Computed values

Task: estimate the MACE-MPA-0 (machine-learned potential) result for orthorhombic MnNiFe6Co6 (Amm2).
Answer: volume 11.6 Å³/atom